Simulation summary

According to r2SCAN, Cs4Pb2CoMnF12 [C2] has a volume of 18.9 Å³ per atom.